DFT results

- O vacancy with 2 added F atoms near the amorphous Al<sub>2</sub>O<sub>3</sub>/amorphous In<sub>3</sub>GaZn<sub>2</sub>O<sub>8</sub> interface, 5.2 Å into the a-Al<sub>2</sub>O<sub>3</sub> from interface 1: DFT-HSE06 (remark: one site in one model; a nearby site is lower; a lower state of another sort isn't counted; a lower structure may be missing; not checked against measurements) binding energy (positive if bound) relative to 2 separate atoms of interstitial F 4.8 Å into the amorphous Al<sub>2</sub>O<sub>3</sub>, Fermi level at the VBM of amorphous In<sub>3</sub>GaZn<sub>2</sub>O<sub>8</sub> 2.58 eV, E<sub>b</sub> (positive = bound) vs. 2 isolated interstitial F atoms 4.8 Å into a-Al<sub>2</sub>O<sub>3</sub>, E<sub>F</sub> at midgap of a-In<sub>3</sub>GaZn<sub>2</sub>O<sub>8</sub> 2.58 eV, binding energy relative to 2 separated F interstitials 4.8 Å deep in amorphous Al<sub>2</sub>O<sub>3</sub> (positive for binding), with the Fermi level at the a-In<sub>3</sub>GaZn<sub>2</sub>O<sub>8</sub> CBM 2.58 eV